DFT results

When the (001) facet of Th3GeS2 (I4/mmm) is calculated with PBE, the work function φ is 2.18 eV.

We ran r2SCAN+rVV10 on the (0001) facet of Cs3B2C6 (R-3m) (alternative termination) and found that its work function φ is 1.81 eV.

When the (111) facet of PtLa (Pmma) is calculated with r2SCAN+rVV10, the work function φ is 2.72 eV.

When the (331) facet of ZnAu2Zr (Fm-3m) is calculated with r²SCAN, the work function φ is 4.39 eV.

We ran PBE on the (001) facet of SrCsGe2 (Pmmn) and found that its work function φ is 1.31 eV.

We ran r²SCAN on the (110) facet of NiLaH4 (Cmcm) (without spin polarization) and found that its work function φ is 3.68 eV.

We ran PBE on the (0001) surface of BaLa4Y5 (P-3m1) and found that its work function φ is 2.58 eV.

When the (101) surface of CaRhGe (Pnma) is calculated with r²SCAN, the work function φ is 2.58 eV.

When the (001) facet of Rh2BaP2 (I4/mmm) is calculated with r²SCAN, the work function φ is 1.62 eV.

When the (103) facet of Ir2SiB2 (I4/mmm) is calculated with PBE, the work function φ is 5.04 eV.

We ran r²SCAN on the (10-12) surface of TiVN2 (P63/mmc) and found that its work function φ is 4.16 eV.

We ran r2SCAN+rVV10 on the (10-11) facet of GaRh3La2 (R-3m) and found that its work function φ is 2.91 eV.

When the (102) facet of Pd2SrAs2 (I4/mmm) is calculated with r²SCAN, the work function φ is 4.06 eV.

When the (112) facet of Ni2LaP2 (I4/mmm) (without spin polarization) is calculated with PBE, the work function φ is 3.65 eV.

We ran PBE on the (100) facet of CuBaLiGe (P21/m) and found that its work function φ is 2.40 eV.

We ran PBE on the (001) facet of La3CsSbTe (I4/mmm) and found that its work function φ is 2.15 eV.

When the (001) surface of Ti5AlSb2 (I4/mcm) is calculated with r²SCAN, the work function φ is 3.66 eV.

When the (211) facet of B2 PdMg is calculated with r²SCAN, the work function φ is 3.90 eV.

When the (101) surface of Ca2LaPtGe2 (Pnma) is calculated with r²SCAN, the work function φ is 2.36 eV.

When the (102) facet of Cu4CsS3 (P4/mmm) is calculated with PBE, the work function φ is 4.15 eV.

We ran r²SCAN on the (100) facet of B19 IrW and found that its work function φ is 4.99 eV.

We ran r²SCAN on the (10-10) facet of Ga3Mo2Zr3B (P63/mcm) and found that its work function φ is 4.99 eV.

When the (100) surface of NaNi2Ga (Fm-3m) is calculated with r²SCAN, the work function φ is 2.47 eV.

We ran PBE on the (001) facet of Ga2Hg5Te8 (P-4m2) and found that its work function φ is 5.02 eV.